[BEEF-vdW] YNi₃Ag₂ [P6/mmm, No. 191]: electronic density of states near the Fermi level (within about 0.2 eV) = 0.767 states/eV per atom
[LDA] Ga3NPSb [P3m1], at 4 GPa: electronic density of states near the Fermi level (within about 0.2 eV) = 0.186 states/eV per atom
[TM] MnFeZn₄ [P4/mmm, No. 123]: electronic density of states near the Fermi level (within about 0.2 eV) = 0.545 states/eV per atom, spin polarisation near the Fermi level = -29.50 %, largest atomic spin magnetic moment = 3.073 μ_B
[LDA (VWN)] InGeTe₂ [R3̄m, No. 166], ε_[11̄00] = -1%, uniaxial: electronic density of states near the Fermi level (within about 0.2 eV) = 0.434 states/eV per atom, mean Fermi speed = 7.204 10⁵ m/s